monoclinic La₃YLu₂Se₃S₃ (Cm) by optB86b-vdW (remark: doubtful: it includes the strain energy of another functional's geometry) → energy of mixing from LaYSeS and LaLuSeS in the R3m structure 1.216 meV/atom
MgCu2-type NdPt₂ by hybrid DFT (HSE06) → magnetic moment 1.24 μB/atom [measured: saturation moment per atom 0.703 μB]